Calculated properties

VPt3 (space group Pm-3m), (111) surface, 11.3 Å film by DFT-r2SCAN => density of states within about 0.2 eV of the Fermi level 1.022 states/eV per atom, spin polarisation near the Fermi level 47.58 %, largest spin moment on one atom 1.856 μB